Simulation summary

HSE predicts that NpS₂ (space group P4/nmm, #129) has a magnetization M of 1.3 μ_B/atom.

AM05 gives VTi₂Si₂C₅ (space group P3m1, #156) (on the lattice of NbTi2Si2C5) a magnetization M of 0.0 μ_B/atom.

r2SCAN-L gives CrZn3Se4 (space group P-43m) (spins alternating (001) planes) a magnetization M of 0.0 μ_B/atom.

N12 predicts that SmCuGe (space group P4/nmm) (remark: not the ground state) has a magnetization M of 1.9 μ_B/atom.